Calculated properties

Y3Mg4S8 (space group C2/m) by DFT-r2SCAN -> ρλ along the worst axis 99.0 ×10⁻¹⁶ Ω m²
BiPt₂O₆ (space group P3̄1m) by DFT-r2SCAN -> ρλ along the worst axis 44.3 ×10⁻¹⁶ Ω m²